Calculated properties

Crystal; Space group; Case; Method; Remark; Specific surface energy [J/m^2]
CuSi2Sb3; Cc, #9; (13-1) surface; DFT-r2SCAN; -; 0.66
Zr2SnN; P63/mmc; (10-11) surface; DFT-r2SCAN; -; 1.42
Zr2Ni2Ag; P4/mbm; (221) surface, no spin; DFT-r2SCAN; -; 1.88
Ca2Ni3O8; C2/m, #12; (310) surface, NSP calculation; DFT-r2SCAN; -; 1.50
TbScS3; Pnma, #62; (121) surface; DFT-r2SCAN; -; 0.74
Cs2ZrAs2; Ibam, #72; (110) surface; DFT-r2SCAN; -; 0.20
Ho2SnTe; I41/amd, #141; (100) surface; DFT-r2SCAN; -; 0.61
Co7Al3; C2/m, #12; (101) surface; DFT-r2SCAN; -; 2.23
SrIr2Ge2; I4/mmm, #139; (104) surface; DFT (LDA); -; 1.40
Hf7Sn8GeO32; Fmmm, #69; (211) surface; DFT-r2SCAN; -; 1.63
Mg3Au6Zn; P21/m, #11; (10-2) surface; DFT-r2SCAN; -; 0.90
Zn2GaO2N; P63mc, #186; (21-30) surface; DFT-r2SCAN; -; 1.47
GaGeO3; P-31m, #162; (2-1-11) surface; DFT-r2SCAN; perhaps lowered by a distortion; 1.20
TiW3; Immm, #71; (114) surface; DFT-r2SCAN; -; 3.42
Bi2Te3-type In2Te3; R-3m, #166; (01-12) surface; r2SCAN+rVV10; perhaps lowered by a distortion; 0.35
Li2Ag5Cd; Pbam, #55; (010) surface; DFT-r2SCAN; -; 0.89